Formula  Symmetry  Case  Method  Remark  Mean electron effective mass [m_e]
CsPbInBr5Cl  No. 1  at p = 1.5 GPa  DFT-HSE06  -  0.63
orthorhombic KAlO2  -  (001)-plane biaxial strain: +1.6%, cell clamped out of plane  DFT (LDA)  -  0.43
C10H6O2  No. 2  -  r2SCAN+D3(BJ)+SOC  doubtful  2.27
BAl6P2As5  No. 44  -  DFT-PBEsol  -  0.35
C8H8N2O2  No. 15  -  rVV10  -  2.16
CaSeO4  I41/a  on the lattice of CaMoO4  DFT-r2SCAN  -  0.54
C9H7N3OS  No. 2  -  rVV10  doubtful  6.45
Cu2CoI4  No. 42  -  mBJ  doubtful  2.63
ordered SrCaSi0.5Ge0.5  No. 74  -  MVS  -  0.41
CHBr3  No. 173  at p = 3 GPa  r2SCAN+D3(BJ)  -  0.90
HfO2  No. 60  +1.5% [001] uniaxial strain  DFT-r2SCAN  -  0.99
CdZn6Se7  No. 160  -  DFT-r2SCAN  -  0.12
Na2Mo2O7  P-1  -  DFT-HSE06  doubtful  4.44
wurtzite LiBr  -  -  DFT-PBEsol  -  0.39
Al3Cu3SeS5  No. 157  -  HISS  -  0.33
C6H6BFO2  P21/c  -1% biaxial strain in the (010) plane  r2SCAN+D3(BJ)  doubtful  2.84
Sc2GeS4  C2/m  -  DFT-r2SCAN  doubtful  0.71
ordered Ga0.2Al0.8P0.2As0.8  No. 160  -  DFT-PBEsol  -  0.33
Xe  No. 194  -  DFT (LDA)  -  0.33
C14H12O8S4  No. 2  -0.5% [001] uniaxial strain  r2SCAN+D3(BJ)  doubtful  3.14
CO2  No. 62  -  r2SCAN+rVV10  -  0.73
Ba2SrCdTe4  P2/m  -  DFT-PBEsol  -  0.14
Mg2Ta2O7  C2/m  -1.5% uniaxial strain along [100]  GAM  -  1.94
C6H4F4Br2Bi2  P-1  -  rVV10  -  1.33